Simulation summary

We ran RPBE on rescaled r2SCAN geometries (VASP) on magnesium on a gold site at a coherent twin boundary (CTB) on (111) in gold (Fm-3m) (remark: not checked against measurements) and found that its segregation energy (on the site nearest the fault plane, negative if bound) is -0.006 eV and its segregation energy (on the lowest site near the fault, negative if bound) is -0.007 eV.
We ran CCSD(T)//ωB97X-D3(BJ) on the gas-phase dissociative electron attachment e⁻ + MoEtCl4 → MoCl4⁻ + C2H5 (remark: not checked against measurements; some of this molecule's thresholds have a large triples correction) and found that its thermochemical threshold energy at 0 K is -1.76 eV.
When the reaction 1/2 O2(g) → O(surface) on Si0.5Ge0.5(100) with the buckled-dimer p(2×2) reconstruction, originally bare, with an adsorbed O density of 6.5 atoms nm⁻² (1.23 nm² surface cell) is calculated with rev-vdW-DF2//r2SCAN+rVV10 (remark: r2SCAN+rVV10 missed its lab check on metals; a rebuilt layer, which a real surface needn't reach; one random arrangement of the alloy), the mean reaction energy (from zero up to this coverage) is -4.01 eV and the mean reaction energy (from 3.3 per nm² up to this coverage) is -4.24 eV.
We ran r2SCAN on HSE06 geometries on a defect pair of Si incorporated on the B sublattice and a B monovacancy (Si_{B}–V_{B}) in c-boron nitride (charge +1, spin 3/2, about Cs symmetry, nucleus: Si with 4 N at 1.65 to 1.71 Å, part of the defect, 4.03 Å from the atom with the most spin) and found that its net spin on the atom (in its Voronoi cell) is 0.003 electrons.
We ran RPBE on r2SCAN geometries on vacancy-mediated Ge diffusion in AlTi2N (P63/mmc) (substitutional on the Al site, paired with V_Al) (remark: not checked against measurements; activation energies built on it missed their lab check) and found that its migration barrier (within the (001) plane) is 0.75 eV and its top of the highest hop in which the guest moves (above the lowest guest-vacancy pair) is 0.55 eV.
We ran DLPNO-CCSD(T)/CBS//B3LYP-D4 plus ωB97M-V/SMD solvation on the aqueous oxidation of the Si-Si bond of SiH2(NH2)-SiH3 (a cluster model of silicon-rich nitride) by H2O2 (3 further explicit waters, etchant at 1 mol/L, an alternative to the lowest path found, multistep oxidation) (remark: this method missed its lab check; rough, as a constrained structure stands in for a saddle) and found that its Gibbs energy barrier at 25 °C (largest rise from the reactants or any minimum reached first) is 75.3 kJ/mol.
We ran HSEsol on a defect pair of Al incorporated on the Ge sublattice and F incorporated on the O sublattice (Al_{Ge}–F_{O}) in α-quartz germanium dioxide (minimum-energy configuration at every charge state) (remark: not checked against measurements) and found that its relaxation volume (charge 0) is 4.5 Å³, its slope of the formation energy with tensile biaxial strain in the (001) plane (charge 0) is -17 meV/%, its slope of the formation energy with tensile strain under uniaxial stress along [100] (charge 0, minimum over orientations) is -20 meV/% and its slope of the formation energy with tensile strain under uniaxial stress along [100] (charge 0, maximum over orientations) is 5 meV/%.
We ran LAK on r2SCAN geometries on a Ga atom (with a share of the trapped electrons; neighbours O at 1.88, 1.92 and 1.99 Å; nearest metal Zn at 2.55 Å; 1.58 Å from the defect) at an O vacancy with one H 3.1 Å away (charge -1; as H on metal; the missing O was bonded to 1 Ga and 2 Zn; the metals nearest to the vacant site are Zn at 1.6 Å, Ga at 1.6 Å, Zn at 2.2 Å, Zn at 2.6 Å and In at 3.3 Å) in amorphous phase of In-Ga-Zn-O with 2:1:1 cation stoichiometry (remark: such values missed their lab check; a learned potential made the glass; the structure isn't a minimum in HSE06; it may ionize in a larger cell; metals trap two of the electrons, and in HSE06 such forms are almost never as stable as charge +1) and found that its quadrupole coupling C_Q of ⁷¹Ga is -20.8 MHz and its field-gradient asymmetry η is 0.77.
We ran HSE06 on a defect pair of Ge incorporated on the Al sublattice and S incorporated on the N sublattice (Ge_{Al}–S_{N}) in aluminum nitride (charge -1, spin 1/2, about Cs symmetry, nucleus: Al with 4 N at 1.89 to 1.92 Å and 1 Ge at 2.58 Å, 2.58 Å from the atom with the most spin, mean of 2 alike) (remark: the isotropic part lacks core polarization) and found that its principal ²⁷Al hyperfine value (smallest in size) is -2.65 MHz, its principal ²⁷Al hyperfine value (middle in size) is -2.77 MHz and its principal ²⁷Al hyperfine value (largest in size) is 14.5 MHz.
We ran RPBE//rev-vdW-DF2 on the reaction Ru(MeCp)2* → Ru(MeCp)* + (MeCp)* on Ru(0001) precovered with 1.3 (MeCp) per nm² (1.59 nm² cell) (remark: DFT didn't follow the whole path; the reactant is unbound in this method, so this means little) and found that its activation barrier from the adsorbed reactant is 1.62 eV.
When *Al(CH3)3Cl + *Cu → *Al(CH3)2Cl + *Cu(CH3) on CuAl(001) (η2, Al/Cu-terminated, cell axes b < c < a) is calculated with RPBE//rev-vdW-DF2 (remark: this method puts whole depositions too far uphill), the reaction energy (each species adsorbed separately) is -0.66 eV.
When a defect pair of B incorporated on the C sublattice and a Si monovacancy (B_{C}–V_{Si}) in 4H-silicon carbide (hexagonal Si site plus cubic (k) C site, M(q = +3) = 0 μ_B, M(q = +2) = 1 μ_B) is calculated with HSE06 + one-dimensional multiphonon theory (remark: it has rearranged away from the named sites; the spin is unsure; may be a broken-symmetry spin state; one charge is never the lowest (negative U); the repulsion is overstated; such values missed their lab check badly, and real capture can be far faster), the direct multiphonon capture cross-section at 300 K (hole capture at charge +2) is 2.3e-20 cm², the direct multiphonon capture cross-section at 150 K (hole capture at charge +2) is 7.7e-22 cm², the direct multiphonon capture cross-section at 450 K (hole capture at charge +2) is 1.2e-19 cm², the direct multiphonon capture coefficient at 300 K (hole capture at charge +2) is 2.1e-13 cm³/s and the activation energy of the capture cross-section near 300 K (hole capture at charge +2) is 0.11 eV.